Compound, Space group, System, Theory, Electron-phonon coupling constant λ, Electrons' mean free path at 300 K [nm]
MoV, No. 35, in the NbMo lattice, DFT (r2SCAN), 0.643, 4.262
YRu, Pm-3m, -, DFT (r2SCAN), 0.214, 16.18
NbTiN2, No. 51, -, DFT (r2SCAN), 0.586, 3.770
PdPtRhY, No. 47, in the ScRhPtPd lattice, DFT-PBEsol, 0.326, 6.859
Mo2V, No. 63, -, DFT (r2SCAN), 0.264, 14.87
Zn2CuPd, No. 59, -, DFT-PBEsol, 0.290, 15.64
Mg2LiAg, Fm-3m, -, DFT-PBEsol, 0.250, 20.90
NiVSi, No. 12, -, DFT (r2SCAN), 0.378, 3.703
VNbB4, No. 47, (1+1) SL, DFT-PBEsol, 0.667, 6.096
WZrSi, No. 69, -, DFT (r2SCAN), 0.628, 3.047
Ir3Os, No. 65, -, DFT (r2SCAN), 0.500, 6.795
C49 TiSi2, No. 63, -, DFT (r2SCAN), 0.208, 13.93
PdMo, No. 51, -, DFT-PBEsol, 0.447, 5.041
AgPdO2, Pmmm, -, DFT-PBEsol, 0.320, 5.855
Ag2W2NbTa3, No. 25, -, DFT (r2SCAN), 0.674, 3.266
Nb2VTiN2, No. 44, in the TiVMo2N2 lattice, DFT (r2SCAN), 0.704, 2.648
TaV2Si6, C222, on the lattice of TaNb2Si6, DFT-PBEsol, 0.404, 4.174
Al5Ti3, No. 65, -, DFT (r2SCAN), 0.269, 6.718
MoV3Si2, No. 42, -, DFT (r2SCAN), 0.822, 1.842
Nb2Ti2N3, No. 12, -, DFT (r2SCAN), 0.779, 2.701
Mo2NbTi, No. 6, -, DFT (r2SCAN), 0.675, 4.293
YScAg4, Cmmm, -, DFT (r2SCAN), 0.163, 16.44
Ag2Pt, No. 63, -, DFT (r2SCAN), 0.091, 45.35
InMg7, No. 225, -, DFT (r2SCAN), 0.332, 17.25